formula & system & functional & shortest Cu-Cu distance in the cluster [Å] & nearest-neighbour distance to surface Si [Å] & Q_Bader of the cluster [e] & cluster-projected net spin moment, Hirshfeld scheme [Bohr magnetons] & cluster–substrate binding energy excluding the relaxation of the detached cluster (positive = bound) [eV] \\
\hline
6-atom Cu cluster on clean Si(100), p(2×2) asymmetric-dimer reconstruction & most stable flat-lying geometry & r2SCAN+rVV10 & 2.38 & 2.30 & -0.12 & 0.0 & 12.01 \\